Q: What does DFT-PBEsol give for a (0001)-oriented Ru surface (film 17.0 angstroms in thickness)?
A: The ⟨d_NN⟩ is 2.600 angstrom, the z_max − z_min of the slab's atomic positions is 14.73 angstrom and the shortest interatomic contact is 2.566 angstrom.

Q: What does PBE+D3(BJ) give for a two-dimensional structure of NbCrS4 [Cm] (2L)?
A: The ⟨d_NN⟩ is 2.338 angstrom, the vertical height h between the lowest and highest atoms is 8.995 angstrom and the mean interlayer distance is 5.842 angstrom.